Computed values

With PBEsol, we obtain for MgPtBi (F-43m) a resistivity at 300 K of 11.5 μΩ cm.